Simulation summary

Sn2GeCuSe4 (space group Pm); r²SCAN+rVV10; average distance from the Cu site to its 4 nearest neighbors: 2.401 Å